Calculated properties

SiH4 adsorbate on a clean TiN(100) substrate, coverage 0.86 per nm², intact
functional: RPBE
shortest bond from adsorbate Si to surface N: 1.78 Å

MgO, Cd substituting for Mg, in its lowest form at each charge
functional: DD-r2SCAN
remark: not checked against measurements
transition level above valence band (+1/0): 1.07 eV
pressure coefficient of the transition level's height above the valence band (+1/0): 4 meV/GPa
pressure coefficient of the transition level's depth below the conduction band (+1/0): 60 meV/GPa

gaseous SiFClBr2, name: dibromochlorofluorosilane
functional: ωB97M-V//ωB97X-D3(BJ)
vertical ionization energy: 11.14 eV
adiabatic ionization energy: 10.66 eV

monoclinic HfO2(001) on amorphous SiO2, Hf atom (bonded to 5 O at 1.89 to 2.20 Å; 1.3 Å into the monoclinic HfO2 from the interface) in a stack
functional: HSE06
remark: one small model of the interface
intrinsic-atomic-orbital (IAO) charge of Hf (ground state): 1.58 e

Rh2KAs2 (I4/mmm, tetragonal), r2SCAN structure
functional: LAK + Boltzmann transport with a constant relaxation time
remark: the same calculation in r2SCAN missed its lab check on Hall coefficients for a constant mean free path; so anisotropic that a polycrystal's value can lie far from the mean
ordinary weak-field Hall coefficient at 295 K (negative if electron-like) (field along a): -1.71 ×10⁻¹⁰ m³/C
ordinary weak-field Hall coefficient at 295 K (negative if electron-like) (field along c): -5.79 ×10⁻¹⁰ m³/C
ordinary weak-field Hall coefficient at 295 K (negative if electron-like) (averaged over directions): -3.07 ×10⁻¹⁰ m³/C

hydroxylated w-ZnO(0001) with a bridging OH coverage of 5.6 nm⁻², Cl atom (in AlCl2; bonded to Al, and to Zn of the surface) of the adsorbed product of the step O-H* + AlCl3 → O-AlCl2* + HCl, coverage 0.92 per nm²
functional: r2SCAN ΔSCF on r2SCAN+rVV10 geometries
remark: not checked against measurements; the slab has an unscreened polarization field; the product may have lower forms
core-level Cl 2p3/2 binding-energy shift (relative to Cl bonded to Al in gaseous AlCl3): -3.74 eV
initial-state part of the Cl 2p3/2 shift (relative to Cl bonded to Al in gaseous AlCl3): -2.05 eV
final-state (screening) part of the Cl 2p3/2 shift (relative to Cl bonded to Al in gaseous AlCl3): -1.69 eV

Li and Ti co-doped wurtzite GaN (12.5% and 25% of cation sites, respectively), stress-free, one quasi-random Ga30Ti12Li6N48 cell
functional: r²SCAN
remark: not checked against measurements; functionals disagree widely
electromechanical coupling kt²: 3.7 %

the gas-phase ion-pair formation e⁻ + GeH(NH2)2 → Ge(NH2)2⁺ + H⁻ + e⁻
functional: ωB97M-V//ωB97X-D3(BJ)
remark: not checked against measurements
thermochemical threshold energy at 0 K: 9.03 eV

Mo(110) with a terrace Br coverage of 0.9 nm⁻², etch step *MoBr3 + *Br → MoBr4(g) (the Mo is an adatom, and takes Br from the terrace), 1.12 nm² cell
functional: r2SCAN+rVV10
remark: not checked against measurements; the open-shell product is less sure
desorption energy of the gaseous product (from its lowest adsorbed form found): 6.64 eV

AlRu (Pm-3m, cubic), free-standing 0.45 nm thick (100) film, 3 atomic layers, both faces Al-terminated, 300 K, current along [011]
functional: PBEsol + non-self-consistent spin-orbit coupling on rescaled r2SCAN geometries
remark: not checked against measurements; run without spin, though it may be magnetic
ballistic conductance per width: 3.57 G₀/nm
ballistic conductance per cross-sectional area: 0.619 ×10¹⁵ S/m²
ratio to the bulk's ballistic conductance per area: 0.463
ratio to the bulk's conductivity (at the same constant relaxation time): 0.350

GaN, Ge substituting for Ga neighboring a Ga monovacancy, in its lowest form at each charge
functional: DD-r2SCAN
remark: its two charges lie on unlike sites or axes; not checked against measurements
transition level above valence band (0/-1): 1.80 eV
pressure coefficient of the transition level's height above the valence band (0/-1): -1 meV/GPa
pressure coefficient of the transition level's depth below the conduction band (0/-1): 39 meV/GPa

a free-standing (100) film of 6 cation layers cut from polar orthorhombic (Pca21) HfO2, polar axis c, 1×2 cell, bare
functional: r2SCAN+rVV10
remark: not checked against measurements
spacing between cation layers 1 and 2 (counted from the surface, mean of both faces): 2.647 Å
spacing between cation layers 2 and 3 (counted from the surface, mean of both faces): 2.635 Å
spacing between cation layers 3 and 4 (counted from the surface, mean of both faces): 2.627 Å

SiO2/Si(110) (model 2), Si dangling bond (backed by three Si, a centre of the Pb family) near the interface, 1.2 Å into the Si from interface 1
functional: TASK
remark: one site in one model; shallow levels aren't counted
stable charge with the Fermi level at the VBM of Si: 0.00 e
stable charge with the Fermi level at the CBM of Si: -1 e

NiCl2(10-14) with an extra NiCl2 formula unit, reaction Ni(py)2* + 2 Cl* → NiCl2(py)2(g) (py = pyridine) at the added Ni atom (originally bonded to 4 Cl), 1.44 nm² cell
functional: rev-vdW-DF2//r2SCAN+rVV10
remark: not checked against measurements; a structure isn't fully relaxed; another spin state is close in energy
desorption energy of the etch product: 1.74 eV

CHCCHCCCHCHO adsorbate on Ru(10-11)
functional: optB88-vdW//rev-vdW-DF2
remark: the same calculation in rev-vdW-DF2 missed its lab check
adsorption energy (negative if bound): -7.22 eV
formation energy (against CH4(g), H2O(g) and H2(g)): 6.29 eV

the aqueous cleavage of the Si-B bond of Si(OH)3-BH3⁻ (a cluster model of boron-doped silicon) by OH⁻, 3 further explicit waters, etchant at 1 mol/L, an alternative to the lowest path found, dissociative path
functional: r2SCAN-D4/SMD//B3LYP-D4
remark: this method missed its lab check; continuum solvation is poor at so high a charge
Gibbs energy barrier at 25 °C (largest rise from the reactants or any minimum reached first): 131.8 kJ/mol

thermal ALD of Ni2Si on Ni-terminated δ-Ni2Si(100) (axes b < a < c) from Ni(EtCp)2, then SiCl4, then H2, doses: 10 Pa for 2 s then 100 Pa for 10 s then 100 Pa for 10 s, with 5 s purges
functional: a mean-field microkinetic model on RPBE//rev-vdW-DF2 (worse than guessing on published processes)
remark: this model missed its lab check; growth from the precursor alone may be false; the model has no sink for the precursor's carbon, so any that stays limits growth; no growth of Ni2Si; that may be false, as this functional puts deposition too far uphill
net Ni growth per cycle (100 °C): 0.00 atoms/nm²
net Si growth per cycle (100 °C): 0.00 atoms/nm²
net Ni growth per cycle (200 °C): 0.00 atoms/nm²
net Si growth per cycle (200 °C): 0.00 atoms/nm²
net Ni growth per cycle (300 °C): 0.00 atoms/nm²
net Si growth per cycle (300 °C): 0.00 atoms/nm²

amorphous In-Ga-Zn oxide (In:Ga:Zn = 2:1:1), 18 Zn atoms, defect-free, quenched sample 2
functional: r2SCAN with semicore states
remark: such values missed their lab check; a learned potential made the glass
mean size of the quadrupole coupling C_Q of ⁶⁷Zn (over all): 25.1 MHz
mean size of the quadrupole coupling C_Q of ⁶⁷Zn (over the 13 bonded to 4 O): 23.9 MHz

RhSi (Pnma, orthorhombic), interstitial N diffusion, at the highest saddle for diffusion in three dimensions, N next to 2 Si and 2 Rh
functional: r²SCAN
remark: rough, from a coarse k-mesh
relaxation volume: 8.8 Å³

gas-phase dissociative electron attachment e⁻ + MoMe3 → MoMe2⁻ + CH3
functional: PBE0-D3(BJ)//ωB97X-D3(BJ)
remark: not checked against measurements; a ground state's spin is unsure
thermochemical threshold energy at 0 K: 1.98 eV

gaseous Mo(NtBu)Br2, name: dibromo(tert-butylimido)molybdenum
functional: ωB97X-D3(BJ)
zero-point energy: 3.510 eV

interstitial H at the coincidence interface of C54 TiSi2(001) with Ru(0001), one solute atom per 0.79 nm², matched at 1:3 surface cells, rotated by 29.9°, Ru strained by 2% and 1.4%, with a the shortest axis and c the longest
functional: r²SCAN
remark: this method missed its lab check; an idealized interface, with no sites tried inside the Ru; the conductor would break within itself first
Rice-Wang change in the work of separation per solute atom (negative if embrittling) (solute on the Ru fracture surface): -1.08 eV
change in the work of separation per area (solute on the Ru fracture surface): -0.22 J/m²

diamond (C), substitutional F, charge +2, spin 1/2, about C3v symmetry, nucleus: C with 4 C at 1.47 to 1.57 Å, 1.47 Å from the atom with the most spin, mean of 3 alike
functional: r2SCAN on HSE06 geometries
remark: in a test radical the isotropic part was over 25% off the all-electron value
isotropic ¹³C hyperfine coupling a: -12.7 MHz
axial ¹³C hyperfine coupling b (A∥ = a + 2b): 1.32 MHz

pristine β-Si3N4(0001), S atom (bonded to H and C, and to Si of the surface) of intact adsorbed EtSH, coverage 0.67 per nm²
functional: PBEsol ΔSCF on r2SCAN+rVV10 geometries
remark: its lab check passed, but had no case like this; the surface is metastable, as it has a lower form; at best metastable, as a reacted form is lower
core-level S 2p3/2 binding energy (from the vacuum level of the adsorbate-free surface, calibrated to one measured line): 170.23 eV

dehydrated a-SiO2 (strained, exposed Si sites, 1.4 free OH nm⁻²), C atom (bonded to H and 2 O) of intact adsorbed HCOOH, coverage 0.69 per nm²
functional: HSE06 ΔSCF on r2SCAN+rVV10 geometries
remark: its lab check passed, but had no case like this; one small patch, and a learned potential made the glass; the surface is metastable, as it has a lower form; at best metastable, as a reacted form is lower; less sure, as electrons probably drifted into a level that the hole pulls down
core-level C 1s binding energy (from the vacuum level of the adsorbate-free surface, calibrated to one measured line): 297.08 eV

4H-SiC, B substituting for Si neighboring a C monovacancy, on the hexagonal site of C and the quasi-cubic site of Si, net spin 0 μB at charge +1 and 1 μB at charge 0, in a metastable form at charge +1
functional: HISS
remark: such values missed their lab check
relaxation energy (charge +1, from the geometry of charge 0): 0.56 eV
Huang Rhys factor (charge +1, from the geometry of charge 0): 12
effective phonon energy (charge +1, along the +1/0 configuration coordinate): 40 meV
relaxation energy (charge 0, from the geometry of charge +1): 0.51 eV
Huang Rhys factor (charge 0, from the geometry of charge +1): 11
effective phonon energy (charge 0, along the +1/0 configuration coordinate): 40 meV

bond-breaking step that turns adsorbed CH3F into adsorbed CH3 plus fluorine adatom on Al/Co-terminated CoAl(110)
functional: RPBE//rev-vdW-DF2
activation barrier from the adsorbed reactant: 0.84 eV
energy of the transition state relative to the gas-phase reactant: 0.94 eV

gas-phase reaction MoO2Br2 + SiH3OH → MoO2(OSiH3)Br + HBr, second reactant: a molecular model of a lone silanol, in its smallest model; surface modeled: silica
functional: PW6B95-D3(BJ)//ωB97X-D3(BJ)
remark: not checked against measurements
reaction enthalpy at 298 K: 6.1 kJ/mol

(2×1)-reconstructed Si(100) carrying one H on every dimer atom, etch step (*Si)2Si(OH)2 + H2O(g) + NH3(g) → (*Si)Si(OH)3 + *SiH + NH3(g) (H2O breaking the Si-Si back bond, with NH3 as the proton's relay; once the site has reacted with 1 H2O), 1.18 nm² cell
functional: RPBE//r2SCAN+rVV10
remark: r2SCAN+rVV10 missed its lab check on barriers; a higher saddle may lie on the way; the saddle covers only part of the step
activation barrier (from the adsorbed state): 1.40 eV
transition-state energy (relative to the separated reactants): 0.96 eV
reverse barrier (from the adsorbed products): 1.44 eV

reaction CN* → C* + N* on Si-terminated ZrSi2(021) (axes c < a < b)
functional: optB88-vdW//rev-vdW-DF2
remark: the same calculation in rev-vdW-DF2 missed its lab check
activation barrier from the adsorbed reactant: 1.55 eV

the aqueous cleavage of the Si-O bond of Si(OSiH3)2(OH)-OSiH3 (a cluster model of SiO2) by H3PO4, 3 further explicit waters, etchant at 1 mol/L, a second alternative to the lowest path found, associative path
functional: PBE0-D3(BJ)/SMD//B3LYP-D4
remark: this method missed its lab check
Gibbs energy barrier at 25 °C (largest rise from the reactants or any minimum reached first): 87.5 kJ/mol

gas-phase dissociative ionization e⁻ + n-C3F7OCH3 → CH3OCFCF2CF3 + F⁺ + 2 e⁻, parent molecule: heptafluoropropyl methyl ether
functional: PBE0-D3(BJ)//ωB97X-D3(BJ)
thermochemical threshold energy at 0 K: 22.40 eV